First-principles data

compound & case & functional & remark & result \\
\hline
3C-gallium(III) phosphide & vacancy–N defect pair (v_P–N_P), charge +3, Cs symmetry, local vibrational mode: the 3rd highest of 3 & r²SCAN & - & harmonic wavenumber 432 cm-1; harmonic wavenumber (64-site cell, one k-point) 427 cm-1; harmonic wavenumber (¹⁵N in place of ¹⁴N at the defect's N) 421 cm-1 \\
C on Si's site near the interface of nitrided SiO2 on the polar faces of 4H-SiC & 0.9 Å into the amorphous SiO2 from interface 2, the C face, (000-1), of 4H-SiC against nitrided SiO2, at a site bonded to 1 C + 3 O & HSE06 & one site in one model; one charge is only metastable; includes a wider rearrangement of the stack; its depth differs with its charge; this method missed its lab check; includes rebonding & vertical level above valence band of 4H-SiC (charge +1 to 0) 1.69 eV; relaxation energy after the vertical transition (charge +1 to 0) 2.21 eV; mass-weighted displacement ΔQ between the charge states (+1/0) 16.2 amu^½ Å \\
α-cristobalite SiO2(101) with 4.9 single silanols per nm² & reaction O-WCl5* + NH3 → O-WCl4(NH2)* + HCl (co-reactant's ligand exchange; following O-H* + WCl6 → O-WCl5* + HCl; the grafted W is bonded to one O of the surface), 1.63 nm² cell & r2SCAN+rVV10 & not checked against measurements & adsorption energy before reaction (negative if bound) -0.70 eV; reaction energy (from the separated reactants to the separated products) -0.10 eV; reaction energy (from the separated reactants to the adsorbed products, before desorption) -0.37 eV; desorption energy of the gaseous product 0.27 eV \\
the aqueous cleavage of the Ge-O bond of Ge(OH)3-OGe(OH)3 (a cluster model of GeO2) by OH⁻ & 6 further explicit waters, etchant at 1 mol/L, associative path & ωB97M-V/C-PCM//B3LYP-D4 & this method missed its lab check & Gibbs energy barrier at 25 °C (largest rise from the reactants or any minimum reached first) 21.6 kJ/mol; log10 of the Eyring rate per bond in s⁻¹ (25 °C, 1 mol/L of etchant) 9.0 \\